{"formula": "RuCuAl4", "sg": "P4/mmm", "xc": "PET-OMat-S (machine-learned potential)", "bulk modulus B [GPa]": 104}
{"formula": "As2 S2 Sc2 Zr1", "sg": "Pmmm, no. 47", "case": "-1.5% biaxial strain in the (010) plane", "xc": "GGA-PBEsol", "electronic density of states near the Fermi level (within about 0.2 eV) [states/eV per atom]": 0.383, "E_strained − E_unstrained [meV/atom]": 7.947, "average in-plane stress (tensile positive) [GPa]": -4.162}
{"formula": "In3Al3Sb3PAs2", "sg": "Cm", "xc": "mBJ", "theoretical E_gap [eV]": 0.6}
{"formula": "S1 Se3 Ta2", "case": "two-dimensional crystal", "xc": "GGA-PBE", "electron work function [eV]": 4.7}
{"formula": "C2 Ca3 Cd2 Hf3", "sg": "P-4m2, no. 115", "xc": "SCAN", "remark": "doubtful: it includes the strain energy of another functional's geometry", "ΔE_f [eV atom⁻¹]": -0.1}
{"formula": "Cs3 F4 Rb1", "sg": "Cmmm, no. 65", "xc": "PET-MAD-S 1.6 (machine-learned potential)", "shear modulus (VRH average) [GPa]": 12.61, "VRH Young's modulus [GPa]": 32.43}
{"formula": "Na2PbClF6", "sg": "Fm-3m", "xc": "r²SCAN", "electronic density of states near the Fermi level (within about 0.2 eV) [states/eV per atom]": 0.841}
{"formula": "C1 N2 Ta2 W1", "sg": "Pm, no. 6", "case": "+1.2% uniaxial strain along [001]", "xc": "r²SCAN", "longest W–X distance (X = first-shell neighbor) [Å]": 2.160, "strain averaged over the two transverse directions [%]": -0.317}